Simulation summary

When HfPo (space group Fm-3m) is calculated with r²SCAN+SOC, the electronic density of states near the Fermi level (within about 0.2 eV) is 1.028 states/eV per atom and the ΔE relative to the NiAs-type structure is 471.0 meV atom⁻¹.

We ran OFR2 on SnCdTeSe (space group P4/mmm) (P = 2 GPa) and found that its electronic density of states near the Fermi level (within about 0.2 eV) is 0.167 states/eV per atom and its Fermi velocity averaged over the Fermi surface is 7.844 10⁵ m/s.

We ran DFT (r2SCAN) on GdNiO2 (space group P4/mmm) and found that its electronic density of states near the Fermi level (within about 0.2 eV) is 0.119 states/eV per atom, its spin polarization near the Fermi level is 71.89 %, its G_H is 78.02 GPa, its Young's modulus (Voigt–Reuss–Hill average) is 203.2 GPa, its c11 is 372.5 GPa and its c12 is 146.6 GPa.

We ran hybrid DFT (HSE06) on SrAgAs (space group P-6m2) and found that its electronic density of states near the Fermi level (within about 0.2 eV) is 0.052 states/eV per atom, its G_H is 29.38 GPa, its Young's modulus (Voigt–Reuss–Hill average) is 74.21 GPa, its c11 is 122.0 GPa, its c12 is 50.16 GPa and its c13 is 14.57 GPa.